monoclinic BaN4O2SrW2(010) slab (space group Pc, #7) by r²SCAN -> ionization potential (IP) 5.67 eV